Simulation summary

Task: estimate the r²SCAN result for GeSi5Sn2 in P3m1.
Answer: volume 23.8 A^3/atom

Task: estimate the AM05 result for Cu substituting for Cd in CdMgS2 in P3m1 (1 in 9).
Answer: M_tot per cell 0.998 μ_B and largest single-site spin moment (m_max) 0.341 μ_B

Q: What does DFT-LDA give for N5Sc3Y2 in Immm?
A: The formation energy is -2.43 eV/atom.

Q: What does DFT-LDA give for neutral Li in an interstitial position (Li(i)) in ReO3-type tungsten trioxide (supercell of 32 atoms, under tungsten-rich conditions) (remark: doubtful: it includes the strain energy of another functional's geometry)?
A: The E_form is -3.54 eV.

Task: estimate the PET-MAD-S 1.6 (machine-learned potential) result for AsBeK4P in R3m.
Answer: wavenumber of the lowest-lying optical phonon at the Brillouin zone centre (negative if imaginary) 48.79 1/cm

Task: estimate the GGA-PBE result for the (101) facet of Ge4Pt in P4/nbm (3.8-Å-thick slab).
Answer: vacuum work function 4.15 eV

Q: What does PBE+D3(BJ) give for YZrCl2 in R3m?
A: The wavenumber of the lowest-lying optical phonon at the Brillouin zone centre (negative if imaginary) is 77.90 1/cm.

Q: What does DFT-LDA give for the (100) surface of GaAlAs2 in Pmn21 (12.2 Å film) (remark: doubtful: it includes the strain energy of another functional's geometry)?
A: The surface formation energy is 0.85 J/m^2.

Q: What does optB86b-vdW give for a (001) slab of CrB (chromium monoboride) (thickness ~9 Å, W replacing the outermost Cr atoms)?
A: The electronic density of states near the Fermi level (within about 0.2 eV) is 0.764 states/eV per atom.

Q: What does DFT-LDA give for the (010) facet of InSb (indium antimonide) in Pmmn (9.1-Å-thick slab)?
A: The electronic density of states near the Fermi level (within about 0.2 eV) is 0.634 states/eV per atom.

Task: estimate the optB86b-vdW result for a neutral vacant Ta site (Va(Ta)) in C2SiTa in R3m (supercell size: 28 atoms, reference: pure elements) (remark: doubtful: it includes the strain energy of another functional's geometry).
Answer: E_form 3.47 eV

Q: What does WC give for a neutral vacant Al site (Va(Al)) in AlInO3 in R32 (supercell size: 40 atoms, reference: pure elements) (remark: doubtful: it includes the strain energy of another functional's geometry)?
A: The E_form is 12.05 eV.